Relaxed structures from a DFT study of the reaction H(g) + CH3* → CH4(g) (abstraction by a radical) at a surface C atom on otherwise H-covered diamond(001)-2×1

They can include metastable forms and reference structures, such as a clean host or a free molecule. Learned potentials proposed many of the starting structures, and made any amorphous part.

A slab (C113H34), relaxed in r2SCAN+rVV10 with the first 48 atoms held:
147
Lattice="10.0618 0 0 0 10.0618 0 0 0 25" pbc="T T F"
H 0 2.59 6
H 2.515 2.59 6
H 5.031 2.59 6
H 7.546 2.59 6
H 0 4.957 6
H 2.515 4.957 6
H 5.031 4.957 6
H 7.546 4.957 6
H 0 7.62 6
H 2.515 7.62 6
H 5.031 7.62 6
H 7.546 7.62 6
H 0 9.988 6
H 2.515 9.988 6
H 5.031 9.988 6
H 7.546 9.988 6
C 0 2.973 7.01
C 2.515 2.973 7.01
C 5.031 2.973 7.01
C 7.546 2.973 7.01
C 0 4.573 7.01
C 2.515 4.573 7.01
C 5.031 4.573 7.01
C 7.546 4.573 7.01
C 0 8.004 7.01
C 2.515 8.004 7.01
C 5.031 8.004 7.01
C 7.546 8.004 7.01
C 0 9.604 7.01
C 2.515 9.604 7.01
C 5.031 9.604 7.01
C 7.546 9.604 7.01
C 1.258 0 7.785
C 3.773 0 7.785
C 6.289 0 7.785
C 8.804 0 7.785
C 1.258 2.515 7.785
C 3.773 2.515 7.785
C 6.289 2.515 7.785
C 8.804 2.515 7.785
C 1.258 5.031 7.785
C 3.773 5.031 7.785
C 6.289 5.031 7.785
C 8.804 5.031 7.785
C 1.258 7.546 7.785
C 3.773 7.546 7.785
C 6.289 7.546 7.785
C 8.804 7.546 7.785
C 1.266 1.259 8.623
C 3.765 1.259 8.624
C 6.296 1.258 8.622
C 8.797 1.257 8.621
C 1.266 6.288 8.623
C 3.765 6.288 8.624
C 6.296 6.288 8.622
C 8.797 6.289 8.621
C 1.268 3.773 8.784
C 3.763 3.773 8.785
C 6.297 3.773 8.783
C 8.794 3.773 8.781
C 1.268 8.804 8.782
C 3.764 8.804 8.781
C 6.299 8.804 8.78
C 8.795 8.804 8.782
C 0 1.257 9.497
C 5.03 1.259 9.499
C 0 6.289 9.497
C 5.03 6.287 9.499
C 2.516 1.259 9.602
C 7.547 1.257 9.594
C -0.001 3.773 9.585
C 5.029 3.773 9.591
C 2.517 6.287 9.602
C 7.547 6.29 9.594
C 0 8.804 9.586
C 5.033 8.804 9.582
C 2.516 3.773 9.693
C 7.546 3.773 9.683
C 2.515 8.804 9.686
C 7.547 8.804 9.684
C 0 0.015 10.392
C 5.033 0.014 10.388
C 5.029 2.503 10.4
C 10.06 2.499 10.391
C 5.029 5.044 10.399
C 10.06 5.047 10.391
C 0 7.532 10.392
C 5.033 7.533 10.388
C 2.516 0.013 10.571
C 7.547 0.012 10.569
C 2.516 2.506 10.584
C 7.546 2.499 10.565
C 2.516 5.04 10.584
C 7.546 5.047 10.565
C 2.516 7.534 10.572
C 7.547 7.535 10.569
C 1.168 0.015 11.384
C 3.866 0.012 11.375
C 6.202 0.013 11.379
C 8.892 0.014 11.381
C 1.163 2.502 11.386
C 3.866 2.503 11.405
C 6.206 2.499 11.376
C 8.887 2.499 11.375
C 1.163 5.044 11.386
C 3.867 5.044 11.405
C 6.206 5.047 11.376
C 8.888 5.047 11.375
C 1.168 7.532 11.384
C 3.866 7.535 11.375
C 6.202 7.533 11.379
C 8.892 7.532 11.381
C 4.222 1.245 12.204
C 0.807 1.258 12.208
C 5.846 1.255 12.204
C 9.246 1.258 12.204
C 0.787 3.773 12.176
C 4.248 3.774 12.236
C 5.872 3.773 12.165
C 9.234 3.773 12.167
C 0.807 6.288 12.208
C 4.222 6.302 12.204
C 5.846 6.291 12.204
C 9.246 6.288 12.204
C 0.812 8.804 12.18
C 4.22 8.804 12.173
C 5.845 8.804 12.176
C 9.248 8.804 12.178
H 3.785 1.208 13.204
H 1.241 1.258 13.214
H 6.283 1.255 13.209
H 8.808 1.259 13.208
H 1.168 3.772 13.195
H 6.314 3.773 13.168
H 8.808 3.773 13.176
H 1.24 6.288 13.214
H 3.786 6.338 13.204
H 6.283 6.293 13.209
H 8.808 6.287 13.208
H 1.235 8.805 13.189
H 3.792 8.805 13.181
H 6.268 8.804 13.185
H 8.822 8.804 13.187
C 3.844 3.777 13.705
H 2.77 3.791 13.872
H 4.247 2.9 14.213
H 4.269 4.644 14.212

A slab (C112H31, net moment 1 μB), relaxed in r2SCAN+rVV10 with the first 48 atoms held:
143
Lattice="10.0618 0 0 0 10.0618 0 0 0 25" pbc="T T F"
H 0 2.59 6
H 2.516 2.59 6
H 5.031 2.59 6
H 7.546 2.59 6
H 0 4.957 6
H 2.516 4.957 6
H 5.031 4.957 6
H 7.546 4.957 6
H 0 7.62 6
H 2.516 7.62 6
H 5.031 7.62 6
H 7.546 7.62 6
H 0 9.988 6
H 2.516 9.988 6
H 5.031 9.988 6
H 7.546 9.988 6
C 0 2.973 7.01
C 2.516 2.973 7.01
C 5.031 2.973 7.01
C 7.546 2.973 7.01
C 0 4.573 7.01
C 2.516 4.573 7.01
C 5.031 4.573 7.01
C 7.546 4.573 7.01
C 0 8.004 7.01
C 2.516 8.004 7.01
C 5.031 8.004 7.01
C 7.546 8.004 7.01
C 0 9.604 7.01
C 2.516 9.604 7.01
C 5.031 9.604 7.01
C 7.546 9.604 7.01
C 1.258 0 7.784
C 3.773 0 7.784
C 6.289 0 7.784
C 8.804 0 7.784
C 1.258 2.516 7.784
C 3.773 2.516 7.784
C 6.289 2.516 7.784
C 8.804 2.516 7.784
C 1.258 5.031 7.784
C 3.773 5.031 7.784
C 6.289 5.031 7.784
C 8.804 5.031 7.784
C 1.258 7.546 7.784
C 3.773 7.546 7.784
C 6.289 7.546 7.784
C 8.804 7.546 7.784
C 1.265 1.258 8.622
C 3.765 1.258 8.622
C 6.297 1.258 8.622
C 8.797 1.258 8.622
C 1.265 6.289 8.622
C 3.765 6.289 8.622
C 6.297 6.289 8.622
C 8.797 6.289 8.622
C 1.267 3.773 8.782
C 3.763 3.773 8.783
C 6.299 3.773 8.782
C 8.794 3.773 8.782
C 1.268 8.804 8.782
C 3.763 8.804 8.782
C 6.298 8.804 8.782
C 8.795 8.804 8.782
C 0 1.258 9.497
C 5.03 1.256 9.497
C 0 6.289 9.497
C 5.031 6.29 9.497
C 2.515 1.258 9.598
C 7.547 1.258 9.598
C 0 3.773 9.586
C 5.032 3.773 9.585
C 2.515 6.289 9.598
C 7.547 6.289 9.598
C 0 8.804 9.586
C 5.031 8.804 9.586
C 2.515 3.773 9.687
C 7.547 3.773 9.687
C 2.515 8.804 9.687
C 7.546 8.804 9.686
C 0 0.015 10.392
C 5.031 0.014 10.393
C 0 2.501 10.392
C 5.036 2.498 10.389
C 0 5.046 10.392
C 5.035 5.048 10.39
C 0 7.532 10.392
C 5.031 7.532 10.393
C 2.515 0.013 10.572
C 7.547 0.013 10.572
C 2.512 2.502 10.572
C 7.548 2.503 10.573
C 2.513 5.044 10.572
C 7.547 5.044 10.574
C 2.515 7.534 10.573
C 7.547 7.534 10.572
C 1.168 0.014 11.383
C 3.862 0.015 11.383
C 6.2 0.014 11.383
C 8.893 0.014 11.382
C 1.167 2.501 11.382
C 3.852 2.502 11.39
C 6.201 2.498 11.383
C 8.894 2.501 11.383
C 1.167 5.045 11.382
C 3.852 5.045 11.39
C 6.201 5.048 11.383
C 8.894 5.045 11.383
C 1.168 7.532 11.383
C 3.862 7.532 11.383
C 6.2 7.532 11.383
C 8.893 7.532 11.383
C 4.245 3.773 12.103
C 0.812 1.258 12.207
C 4.22 1.256 12.212
C 5.843 1.257 12.207
C 9.25 1.258 12.207
C 0.815 3.773 12.18
C 5.835 3.773 12.179
C 9.25 3.773 12.181
C 0.812 6.288 12.207
C 4.22 6.291 12.212
C 5.843 6.29 12.208
C 9.251 6.289 12.207
C 0.813 8.804 12.179
C 4.218 8.804 12.18
C 5.844 8.804 12.179
C 9.249 8.804 12.179
H 1.248 1.259 13.211
H 3.789 1.255 13.216
H 6.279 1.257 13.212
H 8.816 1.258 13.212
H 1.248 3.773 13.184
H 6.242 3.773 13.196
H 8.826 3.773 13.189
H 1.247 6.287 13.211
H 3.789 6.292 13.216
H 6.278 6.29 13.212
H 8.816 6.289 13.212
H 1.237 8.805 13.188
H 3.794 8.805 13.189
H 6.268 8.804 13.188
H 8.825 8.804 13.188
